[HSE06+D3(BJ)] Hf2TiSSe5 in Cm, at 1.5 GPa: calculated band gap = 0.32 eV